Calculated properties

Crystal, System, Functional, p-orbital spin population in the atom's PAW sphere [electrons]
cubic BN, "oxygen–vacancy defect pair (O_N–V_B), charge -1, spin 1/2, about Cs symmetry, nucleus: N with 4 B at 1.56 to 1.59 Å, 2.44 Å from the atom with the most spin, mean of 2 alike", HSE06 hybrid DFT, 0.030